DFT results

Q: What does r2SCAN give for Ir₄Mo₂NbSi₄Ta (Pm, No. 6) (remark: doubtful)?
A: The energy of mixing from TaMoIr2Si2 and NbMoIr2Si2 in the Pmc21 structure is -0.085 meV/atom.